Q: What does r²SCAN give for hexagonal Co2GeB (P-6m2)?
A: The formation energy is 0.1 eV/atom.

Q: What does r2SCAN+rVV10 give for In2GeSe5 (P-1)?
A: The volume is 26 Å³/atom.